Zr_W-V_Se defect pair in a free-standing 2H-WSe2 monolayer | r2SCAN+rVV10 | stable charge state at midgap Fermi level: -1 e